Calculated properties

## Sc2GaAlO6 [R3]
MACE-MPA-0+D3(BJ) (machine-learned potential) results
remark: without LO-TO splitting
top zone-centre optical mode: 677 cm-1

## Nb4WCN4 [R3m]
PET-OMat-S (machine-learned potential) results
remark: without LO-TO splitting
top zone-centre optical mode: 667 cm-1

## Ba2ZrTiO6 [P4/mmm]
PET-MAD-S 1.6 (machine-learned potential) results
remark: without LO-TO splitting
top zone-centre optical mode: 688 cm-1

## Re3As2S3 [P-62m]
PET-OMAD-S (machine-learned potential) results
remark: without LO-TO splitting
top zone-centre optical mode: 390 cm-1

## AcH2 [Fm-3m], -2.25% uniaxial strain along [111], other dimensions held
GGA-PBEsol results
remark: without LO-TO splitting
top zone-centre optical mode: 976 cm-1

## CsCNO [Pnma]
MACE-MPA-0 (machine-learned potential) results
remark: without LO-TO splitting
top zone-centre optical mode: 2156 cm-1

## Y2InN3 [P-3m1]
PET-OMat-S (machine-learned potential) results
remark: without LO-TO splitting
top zone-centre optical mode: 552 cm-1

## Zr2CO [P6_3/mmc]
SevenNet-0 (machine-learned potential) results
remark: without LO-TO splitting
top zone-centre optical mode: 530 cm-1